Simulation summary

Formula	Theory	Remark	Result
Pt (111) deposited on KTaO₃ (110)	r²SCAN+rVV10	this method failed a lab check: a work of adhesion's change between two substrates	separation work 0.940 J/m2; min(W_sep, 2γ_metal) 0.945 J/m2; wetting angle 123 °
Sb₂Te₃ (0001) [R3̄m]/KAs (010) [P2₁2₁2₁] interface	r²SCAN+rVV10	-	ideal work of separation (W_sep) 0.320 J/m2; shortest nearest-neighbour distance across the interface 3.31 Å; interface dipole potential 2.20 eV
NbN (101̄2) [P6̄m2]/ZnAl₂Te₄ (100) [I4̄] interface	r²SCAN+rVV10	this method failed a lab check: work of separation	ideal work of separation (W_sep) 1.99 J/m2
Ag (111) [Fm3̄m]/Ti₂O (0001) [P3̄m1] interface	r²SCAN+rVV10	-	ideal work of separation (W_sep) 3.42 J/m2; shortest nearest-neighbour distance across the interface 2.85 Å; contact potential -0.272 eV
CsPbBr₃ (110) [Pm3̄m]/ScAlN₂ (010) [Pmc2₁] [wurtzite (10-10)] interface	r²SCAN+rVV10	-	ideal work of separation (W_sep) 1.18 J/m2; shortest nearest-neighbour distance across the interface 2.30 Å; interface dipole potential 1.64 eV
Pbcn Rh2O3(100) on I-4 Cu2ZnSnS4(100), fit 2	r²SCAN+rVV10	-	ideal work of separation (W_sep) 1.46 J/m2; shortest nearest-neighbour distance across the interface 1.93 Å; interface dipole potential 0.0387 eV
Ru(0001) on Y2SiO5(−111) (X2 oxyorthosilicate structure)	r²SCAN+rVV10	this method failed a lab check: a work of adhesion's change between two substrates	separation work 1.30 J/m2; min(W_sep, 2γ_metal) 1.30 J/m2; wetting angle 127 °
P63/mmc MnBi(10-10) on Pnma Ca2Si(011)	r²SCAN+rVV10	this method failed a lab check: work of separation	ideal work of separation (W_sep) 1.19 J/m2